Q: What does RPBE on rescaled r2SCAN geometries give for the substitutional W-Cl pair (both on Cu sites) in copper (#225) (108-site supercell, 4.55 Å apart, on lattice sites 4.37 Å apart, sharing 2 host neighbours) (remark: the same calculation in r2SCAN missed its lab check on indium's pairs in Cu and Ag)?
A: The binding energy (positive for attraction) is 0.106 eV.